* freestanding MgO thin film with (110) surfaces and 10 cation layers derived from the Fm-3m rocksalt structure, cell: 2×2, cell area: 50 Å², H₂O uptake: 1 per face per cell: one-shot HSE06 on r2SCAN+rVV10 orbitals and geometries (remark: the same calculation in r2SCAN+rVV10 missed its lab check) γ_surf (mean of both faces, relative to the crystal and free H2O at 0 K) 1.61 J m⁻², integral adsorption energy per H₂O, starting from the uncovered film (negative for exothermic uptake) -2.482 eV
* wurtzite-type GaN with lithium substituted on 8.33% and tantalum on 8.33% of the cation sites, cell and ions relaxed to zero stress, one Ga₄₀Li₄Ta₄N₄₈ SQS cell, single ferroelectric domain: r²SCAN (remark: not checked against measurements) stiffness matrix element C11 305 GPa, stiffness matrix element C12 125 GPa, stiffness matrix element C13 90 GPa, stiffness matrix element C33 286 GPa, stiffness matrix element C44 83 GPa
* RuH(PF₂)(PF₃)* dissociation to Ru(PF₂)(PF₃)* + H* at the (0001) surface of ruthenium: rev-vdW-DF2 ruthenium-hydrogen distance in the activated complex (bond being broken) 2.51 Å, magnitude of the TS imaginary frequency with the slab atoms held fixed 300 cm-1, transition-state net Bader charge of the adsorbate -0.41 e, ΔZPE‡ (forward) -0.06 eV
* rutile TiO₂, (110) film at +2% biaxial strain, space group Ima2, the ideal rutile cell's axes a ≤ b: PBEsol on r2SCAN+rVV10 geometries (remark: not checked against measurements) mean Z*_aa(Ti) 5.97 e, mean Born charge of titanium in the b direction 5.97 e, Born effective charge along c averaged over all Ti ions 7.41 e, mean Z*_aa(O) -2.98 e, mean Born charge of oxygen in the b direction -2.98 e, Born effective charge along c averaged over all O ions -3.71 e
* Cu₂O(100) surface bearing 5.6 bridging OH groups per nm², representing the native oxide of copper, reaction O-[C4H12NSi]* + Hf(NMe2)4 → O-Hf(NMe2)3* + [C4H12NSi]NMe2 (Hf(NMe2)4 = tetrakis(dimethylamido)hafnium) at a full inhibitor layer of bis(dimethylamino)dimethylsilane (bound by SiMe2(NMe2)2 + H* → SiC4H12N* + C2H7N; 1.4 per nm²), less one molecule per cell,, A = 1.43 nm², P = 10 Pa: transition-state theory on HSE06-D3(BJ)//r2SCAN+rVV10 (remark: not checked against measurements; with estimated vibrations) log10 of the rate constant from the adsorbed state in s⁻¹ at 250 °C -6.2
* F_O in low-density a-InGaZnO₄ (5.53 g/cm³), first coordination shell of the O site before defect formation: Zn 1.82 Å, Ga 1.90 Å, In 2.21 Å, In 2.49 Å: HSE (remark: a learned potential made the glass; not checked against measurements; one site in one model) ΔE for filling V_O with ½F₂ (q = 0 → +1, E_F = E_CBM, negative if favorable) -3.82 eV, ΔE for filling V_O with ½F₂ (q = +2 → +1, E_F = E_CBM, negative if favorable) -4.23 eV
* cubic yttria (No. 206), fluorine atom occupying an oxygen lattice site neighboring hydrogen in an interstitial position (F_{O}–Hᵢ), charge 0, atom: F with 4 Y at 2.34 to 2.55 Å and 4 O at 2.87 to 2.93 Å, part of the defect: r2SCAN ΔSCF (remark: such values missed their lab check, which had only other elements) F 1s core-level shift with respect to F_O in the +1 charge state -0.49 eV, initial-state F 1s binding-energy shift with respect to the F_O defect with charge +1 -0.47 eV, final-state relaxation contribution to the F 1s BE shift (reference: F on the O sublattice at charge +1) -0.02 eV
* NaCl-type yttrium monotelluride, r²SCAN geometry: LAK (remark: without dispersion, so weakly bound layers or chains may lie too far apart; the lattice has imaginary phonons at 295 K in one or more functionals) mean Fermi velocity v_F 8.41 ×10⁵ m/s
* a-SiO₂ (4.1 OH/nm²), reaction PhCOOH → C7H5O2* + H* (by O-H scission, opening one of the surface's Si-O bonds; PhCOOH = benzoic acid), lateral cell area: 1.45 nm²: r2SCAN+rVV10 (remark: not checked against measurements; one patch of a glass that a learned potential made; the slab has a lower form) ΔE_rxn (separated reactants → adsorbed products) -0.59 eV
* gas-phase reaction CuCl(PMe3) → CuCl + PMe3: a collision-limit estimate on ωB97M-V//PBE0-D3(BJ) (remark: not checked against measurements; unsure, as CCSD(T) disagrees) common logarithm of an upper bound on the high-pressure-limit rate constant in s⁻¹ at 200 °C -5.3, common logarithm of an upper bound on the high-pressure-limit rate constant in s⁻¹ at 300 °C -1.3, common logarithm of an upper bound on the high-pressure-limit rate constant in s⁻¹ at 400 °C 1.5
* Pt_4 on clean distorted-cubic TaN(100), lowest-lying isomer found, unreacted with the support: RPBE (remark: the same calculation in r2SCAN+rVV10 missed its lab check; rests on an intact structure that is metastable against reacting with the surface; a soft, vacancy-free slab, unlike the real crystal) island binding energy per atom with respect to well-separated adatoms (> 0 if bound) 0.44 eV, energy to remove one atom from the cluster as an isolated adatom 0.62 eV, E_f/atom, referenced to the bulk metal 0.18 eV, per-atom atomisation energy of the adsorbed cluster into gas-phase atoms, leaving the clean slab 4.65 eV, energy to split into supported clusters of 2 and 2 atoms 1.16 eV
* 4H-silicon carbide (No. 186), magnesium atom occupying a silicon lattice site (Mg_{Si}), 4H polytype, charge +1, spin 3/2, on the quasi-cubic site of Si, about C3v symmetry, nucleus: Si with 4 C at 1.86 to 1.88 Å, 1.86 Å from the atom with the most spin, mean of 6 alike: r2SCAN on HSE06 geometries spin density integrated over the atom's Voronoi cell 0.002 electrons
* elementary step CH₃CC* + O* → CH₂CC* + OH* on Cu(111): harmonic transition-state theory on optB88-vdW//rev-vdW-DF2 (remark: the same calculation in rev-vdW-DF2 missed its lab check on barriers) base-10 logarithm of the per-site forward rate constant in s⁻¹ at 200 °C and unit coverages 7.3, base-10 logarithm of the per-site forward rate constant in s⁻¹ at 300 °C and unit coverages 8.1, base-10 logarithm of the per-site forward rate constant in s⁻¹ at 400 °C and unit coverages 8.7, log10 of the site-normalized backward rate constant in s⁻¹ at unit coverages, 300 °C 10.4
* third transition state in the aqueous cleavage of the Sn-O bond of Sn(OH)3-OSi(OH)3 (a cluster model of a silicate of Sn) by H2O2 (keeping its O-O bond), 3 further explicit waters, etchant at 1 mol/L, a path on which the metal first binds the new group; at this point: Sn-O breaks: B3LYP-D4/C-PCM distance between the central Sn and the leaving O 3.070 Å, imaginary frequency magnitude 51 cm-1
* clean AlN(10-10), band of the free N-H stretch of weakly hydrogen-bonded NH2 bonded to Al and N (one mode per cell) at the reacting site after the step N2H4(g) → N2H3* + H* (at two bonded surface atoms (bare Al and bare N)), lateral cell size 1.2 nm²: GGA-PBEsol (remark: the product may have lower forms) average length of the bonds undergoing the stretching vibration 1.028 Å
* AlHBr₂* dissociation to AlHBr* + Br* at the (110) surface of molybdenum: r2SCAN+rVV10//rev-vdW-DF2 (remark: the same calculation in rev-vdW-DF2 missed its lab check; the saddle is mainly another motion than the bond's breaking; the top lies below the separated reactants or products) activation energy (E_a) relative to the adsorbed reactant state -0.01 eV, transition-state energy relative to the gas-phase reactant -3.24 eV
* tetragonal (P42/nmc) ZrO₂ doped with 6.25 at.% Si (cation basis), -2% biaxial strain relative to the polar phase's (001) plane, lowest-energy orientation for this phase, one Zr₃₀Si₂O₆₄ SQS cell: r2SCAN+rVV10 Born effective charge Z* of Si (average) 3.89 e, Born effective charge Z* of Zr (average) 5.41 e, Born effective charge Z* of O (average) -2.66 e
* Pca2₁ Hf₀.₅Zr₀.₅O₂ with 6.25% Gd on cation sites, compensated by vacancies on 1.56% of O sites, -1% biaxial strain relative to the polar phase's (111) plane, lowest-energy orientation for this phase, one Hf₁₅Zr₁₅Gd₂O₆₃ SQS cell: GGA-PBEsol (remark: not checked against measurements) energy relative to the polar orthorhombic Pca2_1 film 0.0 meV per formula unit
* gaseous MoCl3(NCMe)2, name: bis(acetonitrile)trichloromolybdenum: ωB97M-V without VV10//ωB97X-D3(BJ) (remark: not checked against measurements) mean static electronic polarizability ⟨α⟩ 23.0 Å3
* monoclinic HfO2 (P21/c), Ca on Hf's site, charge -2: r²SCAN q_Bader(Hf) for one atom 3.5 Å from the defect center 2.64 e, q_Bader(O) for one atom 3.6 Å from the defect center -1.29 e
* GaN (P63mc), cleavage on the (10-10) plane, wurtzite structure, cut between atomic planes 1.84 Å apart, with Ga and N outermost on both sides: r2SCAN+rVV10 on r2SCAN geometries (remark: not checked against measurements) relaxed work of separation W_sep in the 1×1 surface cell (both surfaces combined) 4.13 J m⁻², unrelaxed work of separation (both surfaces combined) 5.20 J m⁻², maximum traction under rigid separation (estimated at the r2SCAN peak-traction opening) 38.9 GPa
* amorphous Ga2O3, Ga atom (bonded to 6 O; to 5 O without the defect; 3.87 Å from the defect) at an O vacancy holding one H (charge +1; as H on metal; the missing O was bonded to 3 Ga; nearest metals Ga at 1.7 Å, Ga at 2.0 Å, Ga at 2.0 Å, Ga at 2.9 Å and Ga at 3.1 Å): LAK on r2SCAN geometries (remark: such values missed their lab check; a learned potential made the glass) ⁷¹Ga NMR quadrupolar coupling parameter C_Q 26.9 MHz
* β-silicon nitride (No. 176), nitrogen-site vacancy (V_{N}), charge +3, on the N site with 3 Si at 1.73 Å, atom: Si with 3 N at 1.66 Å, 2.4 Å from the defect: PBEsol ΔSCF on r2SCAN geometries (remark: such values missed their lab check; the frozen core may make Si's shifts 10 to 20% too large) binding-energy shift of the Si 2p photoemission peak from its position in the defect-free material 2.04 eV
* (Zn, Ta) co-doped layered hexagonal GaN with 16.7% Zn and 8.33% Ta on the cation sites, layers held flat, relaxed lattice parameters and positions (zero stress), one Ga₃₆Zn₈Ta₄N₄₈ SQS, no configurational averaging: r2SCAN+rVV10 ECN of Ga 3.7, average bond length of Ga 1.957 Å, ECN of Zn 3.7, average bond length of Zn 2.020 Å, ECN of Ta 4.0, average bond length of Ta 1.982 Å
* ZrO₂ in the antipolar Pbca structure, dual-substituted on the cation sublattice with 12.5% In and 12.5% Ta, relaxed lattice parameters and positions (zero stress), one Zr₂₄In₄Ta₄O₆₄ SQS, no configurational averaging: LDA (remark: not checked against measurements) total energy relative to the ferroelectric orthorhombic phase (Pca21) -13.3 meV per formula unit
* aqueous-phase acidic hydrolysis of the silicon–nitrogen bond by H₃O⁺ in silicon nitride modeled as the Si(NH₂)₂F-N(SiH₃)₂ cluster, 3 added explicit waters, c(etchant) = 1 mol/L, along the associative path: ωB97M-V/SMD//B3LYP-D4 (remark: this method missed its lab check) ΔE(IM3, adduct) relative to separated reactants -141.8 kJ/mol, electronic energy of the fourth transition state relative to the separated reactants (Si-O forms) -133.2 kJ/mol, electronic energy change from the separate reactants to the fourth intermediate (adduct) -153.0 kJ/mol, electronic energy of the fifth transition state relative to the separated reactants (3 H transfers) -106.9 kJ/mol, ΔE_elec of the adduct Int5 relative to infinitely separated reactants -162.5 kJ/mol, electronic energy of the sixth transition state relative to the separated reactants (Si-N breaks) -141.5 kJ/mol
* reaction 3/4 WSi2(s) + WF6(g) → 7/4 W(s) + 3/2 SiF4(g): optB88-vdW//rev-vdW-DF2 (remark: this method missed its lab check, putting depositions too far uphill) ΔE_el for the reaction -4.10 eV, free energy change of the reaction at 200 °C, 1 bar of each gas -4.43 eV, free energy change of the reaction at 300 °C, 1 bar of each gas -4.50 eV, free energy change of the reaction at 400 °C, 1 bar of each gas -4.57 eV
* gas-phase reaction Rh(allyl)(C2H4)2 + NH3 → Rh(NH2)(C2H4)2 + propene: PBE0-D3(BJ) (remark: not checked against measurements; the saddle lies below the separated products; the barrier from the reactants' complex may be much higher) single-step enthalpy barrier at 298 K from separated reactants 75.4 kJ/mol, ΔS‡ (298 K, 1 bar), one step, relative to separated reactants -157 J/(mol K)
* the gas-phase dissociative electron attachment e⁻ + SnMe2(tBu) → SnMe(tBu)⁻ + CH3: B2GP-PLYP-D3(BJ)//ωB97X-D3(BJ) (remark: not checked against measurements) thermodynamic threshold energy at 0 K 0.77 eV
* Si(111):H with one H per top Si, etch step (*Si)SiCl3 + Cl(g) → *Si• + SiCl4(g) (Cl• breaking the last Si-Si back bond), lateral cell area of 1.15 nm²: r2SCAN+rVV10 (remark: the saddle covers only part of the step; the saddle may be that of another motion) ZPE correction to E_a (from the adsorbed state) 0.00 eV
* first intermediate in the aqueous cleavage of the Si-O bond of Si(OH)3-OH by H2O2 (keeping its O-O bond), 3 further explicit waters, etchant at 1 mol/L, associative path; at this point: adduct: ωB97M-V/SMD//B3LYP-D4 Si(central)–O(leaving) Wiberg index 0.70, charge of the central Si in Knizia's intrinsic atomic orbital scheme 1.88 e, IAO partial charge of the leaving oxygen atom -0.92 e
* initially bare bixbyite In2O3(111), after replacing 0.6 O per nm² by S, reaction O(surface) + 1/2 S2(g) → S(surface) + 1/2 O2(g), lateral cell area of 1.78 nm²: RPBE//r2SCAN+rVV10 (remark: not checked against measurements) mean ΔE_rxn from zero up to this coverage 0.48 eV